First-principles data

Within r²SCAN, cubic Sr6TaO8 (space group Fm-3m, #225) is found to have a mean on site force constant (Sr) of 104 N/m, a mean on site force constant (Ta) of 412 N/m and a mean on site force constant (O) of 122 N/m.
Within r²SCAN, rhombohedral Ga7S10 (space group R32, #155) (at a temperature of 600 K) is found to have a frequency below which heat is carried (50%) of 32 cm-1 and a frequency below which heat is carried (90%) of 61 cm-1.
Within r²SCAN, tetragonal silver metaborate (AgBO2) (space group I-42d, #122) is found to have an elastic constant (C11) of 348 GPa, an elastic constant (C12) of 134 GPa, an elastic constant (C13) of 163 GPa, an elastic constant (C33) of 276 GPa, an elastic constant (C44) of 96.3 GPa and an elastic constant (C66) of 80.7 GPa.
trigonal manganese disulphide (MnS2) (space group P-3m1, #164) (at a temperature of 300 K) was studied in r²SCAN+rVV10, where its median speed (heat carriers along the best direction) equals 2.8 km/s and its median lifetime (heat carriers along the best direction) equals 18 ps.
Within HSE06 + SOC, free holes in monoclinic AgZnAsS3 (space group Cc, #9) is found to have a Seebeck coefficient at 600 K (doping 1e+18 per cm³) of 693 μV/K, a Seebeck coefficient at 600 K (doping 1e+19 per cm³) of 495 μV/K, a Seebeck coefficient at 600 K (doping 1e+20 per cm³) of 299 μV/K and a Seebeck coefficient at 600 K (doping 1e+21 per cm³) of 123 μV/K.
Within r²SCAN+rVV10, tetragonal Ag4HfSe4 (space group I-42m, #121) (remark: has imaginary modes; without LO-TO splitting) is found to have a highest zone-center phonon frequency of 242 cm⁻¹.
Free holes in monoclinic NaScGe2O6 (space group C2/c, #15) was studied in r²SCAN + SOC, where its highest power factor over relaxation time (300 K) equals 11 ×10¹⁰ W/(m K² s), its highest power factor over relaxation time (600 K) equals 16 ×10¹⁰ W/(m K² s) and its highest power factor over relaxation time (900 K) equals 18 ×10¹⁰ W/(m K² s).
Within r²SCAN, tetragonal Ag2AlBS4 (space group I-4, #82) (remark: without LO-TO splitting) is found to have a highest zone-center phonon frequency of 604 cm⁻¹.
Within r²SCAN + SOC, n-type carriers in orthorhombic BiInTe (space group Pnma, #62) (remark: The undoped crystal's own electrons and holes change the coefficient by 10 μV/K or more up to 10¹⁹ per cm³ at 600 K and up to 10¹⁹ at 900 K, and the second set's often at heavier doping and lower temperature too. Those values hang on the gap, and on giving electrons and holes the same relaxation time. r2SCAN usually makes a gap too narrow. HSE06 gives these bands a gap of 0.37 eV) is found to have a Seebeck coefficient at 900 K (doping 1e+18 per cm³) of -111 μV/K, a Seebeck coefficient at 900 K (doping 1e+19 per cm³) of -174 μV/K, a Seebeck coefficient at 900 K (doping 1e+20 per cm³) of -203 μV/K and a Seebeck coefficient at 900 K (doping 1e+21 per cm³) of -84 μV/K.
MgZnTe2 (space group Cm) was studied in r²SCAN and r²SCAN+rVV10 (remark: signs depend on the cell's orientation), where its electrons' part of the Pockels coefficient (r13) equals 1.74 pm/V, its electrons' part of the Pockels coefficient (r51) equals 1.80 pm/V, its electrons' part of the Pockels coefficient (r21) equals -1.19 pm/V, its electrons' part of the Pockels coefficient (r11) equals 1.41 pm/V, its electrons' part of the Pockels coefficient (r62) equals -1.17 pm/V and its electrons' part of the Pockels coefficient (r33) equals -0.82 pm/V.
Within r²SCAN, orthorhombic ordered Hg0.5Zn0.5S (space group Pmc21, #26) is found to have a spontaneous polarisation of 59.2 μC/cm², a switching barrier upper bound of 148 meV/atom, a polar well depth upper bound of 148 meV/atom, an ideal switching field upper bound of 27.4 MV/cm and a non-polar reference's energy above the crystal of 148 meV/atom.
NiRhTaO6 (space group P42nm) (at 300 K) was studied in r²SCAN+U, where its lattice thermal conductivity (a) equals 5.8 W/(m K), its lattice thermal conductivity (b) equals 5.8 W/(m K) and its lattice thermal conductivity (c) equals 6.7 W/(m K).